At the PBE level, ScAl4InN6 (Cm) shows a density of 4.946 g/cm³, a mean distance to the nearest neighbour of 2.075 Å, a lattice constant a of 15.71 Å, a lattice constant b of 3.026 Å, a lattice constant c of 5.270 Å and a β of the conventional cell of 109.5 °. At the RPBE level, zinc-blende CuBr (110) (15.8-Å-thick slab) shows an ionization potential of 5.1 eV. At the PBE level, PdPtGeSi (Pmn21) shows an energy of formation of -0.5 eV per atom. At the PBE level, a thin film exposing the (101) face of Mn2BaP2 (≈11-Å-thick layer) shows a net moment of 0.7 μB per atom. At the PET-MAD-S 1.6 (machine-learned potential) level, Ga5P3NAs (Cm) shows a shear modulus (Hill average) of 55.86 GPa, a Young's modulus (Hill average) of 138.2 GPa, a highest zone-centre vibration of the computed cell of 552.1 cm⁻¹, an energy of mixing from Ga5P4As and Ga5N4As in the Cm structure of 74.12 meV/atom, a Poisson's ratio (Hill average) of 0.237 and a Vickers hardness (empirical estimate) of 8.434 GPa. At the PBEsol level, AgY2KO4 (010) (C2/m) (3.4-Å-thick slab) shows a surface energy of 0.9 J/m². According to LDA, Cr3Te (110) (Fm-3m) (6.3-Å-thick slab) (remark: doubtful) has a net moment of 0.5 μB per atom. At the SevenNet-0 (machine-learned potential) level, Co2B (101) (I4/mcm) (4.8-Å-thick slab) shows a surface energy of 2.5 J/m².